## Pr2Sn2O7 (praseodymium stannate) [Fd-3m, no. 227]
HSE06 with spin-orbit coupling where it matters, at 300 K results
remark: without spin-orbit coupling
density-of-states mass of the electrons in HSE06: 0.33 mₑ

## CaCdO2 [P4/mmm, no. 123]
HSE06 with spin-orbit coupling where it matters, at 300 K results
density-of-states mass of the electrons in HSE06: 0.23 mₑ

## InTa3O9 [C2/c, no. 15]
HSE06 with spin-orbit coupling where it matters, at 300 K results
density-of-states mass of the electrons in HSE06: 3.54 mₑ

## tetragonal Ruddlesden-Popper Sr3Hf2O7
HSE06 with spin-orbit coupling where it matters, at 300 K results
density-of-states mass of the electrons in HSE06: 0.90 mₑ

## Be2GeSiN4 [I-4, no. 82]
HSE06 with spin-orbit coupling where it matters, at 300 K results
density-of-states mass of the electrons in HSE06: 0.50 mₑ

## Mg2CdO3 [Cmc21, no. 36]
HSE06 with spin-orbit coupling where it matters, at 300 K results
density-of-states mass of the electrons in HSE06: 0.34 mₑ

## CaTa2O6 (calcium metatantalate) [Pnma, no. 62]
HSE06 with spin-orbit coupling where it matters, at 300 K results
density-of-states mass of the electrons in HSE06: 2.02 mₑ

## 2H delafossite silver aluminium oxide
HSE06 with spin-orbit coupling where it matters, at 300 K results
density-of-states mass of the electrons in HSE06: 0.65 mₑ

## Cd2V2O7 (cadmium pyrovanadate) [C2/m, no. 12]
HSE06 with spin-orbit coupling where it matters, at 300 K results
density-of-states mass of the electrons in HSE06: 2.59 mₑ

## BaZn2O3 [Cmc21, no. 36]
HSE06 with spin-orbit coupling where it matters, at 300 K results
density-of-states mass of the electrons in HSE06: 0.33 mₑ

## alpha-bismuth tetratitanate
HSE06 with spin-orbit coupling where it matters, at 300 K results
density-of-states mass of the electrons in HSE06: 2.37 mₑ

## TiSn2O6 [P42/mnm, no. 136]
HSE06 with spin-orbit coupling where it matters, at 300 K results
density-of-states mass of the electrons in HSE06: 1.05 mₑ

## BaSrTi2O6 (BST 50/50) [P4/mmm, no. 123]
HSE06 with spin-orbit coupling where it matters, at 300 K results
density-of-states mass of the electrons in HSE06: 1.73 mₑ

## Ba3Hf2O7 [I4/mmm, no. 139]
HSE06 with spin-orbit coupling where it matters, at 300 K results
density-of-states mass of the electrons in HSE06: 1.06 mₑ

## ZnBeO2 [Pna21, no. 33]
HSE06 with spin-orbit coupling where it matters, at 300 K results
density-of-states mass of the electrons in HSE06: 0.40 mₑ

## Ti3SnO8 [P2]
HSE06 with spin-orbit coupling where it matters, at 300 K results
density-of-states mass of the electrons in HSE06: 1.61 mₑ